Simulation summary

- GeSiP2 (P3m1): r2SCAN+rVV10 magnetic moment per atom 0.00 μB/atom
- Zn2BiLi3O6 (C2/m): DFT-r2SCAN magnetic moment per atom 0.00 μB/atom